Computed values

r2SCAN gives the Al2Zn4Sc3(010) surface (C2/m, monoclinic) (4.3 Å thick layer) an average nearest-neighbor distance of 2.642 angstrom and a z_max − z_min of the slab's atomic positions of 2.504 angstrom. r2SCAN predicts that the AlAuTi(11-20) surface (P-6m2, hexagonal) (10.9 Å thick layer) has an average nearest-neighbor distance of 2.634 angstrom, a z_max − z_min of the slab's atomic positions of 9.062 angstrom and a shortest interatomic contact of 2.472 angstrom.